- WFe2 (P63/mmc), (10-10) surface, ending in W2Fe over 2 Fe: r2SCAN meta-GGA work function φ 4.51 eV
- EuNiSi2 (Cmcm), (010) surface, ending in Ni over 2 Si: r2SCAN meta-GGA work function φ 4.67 eV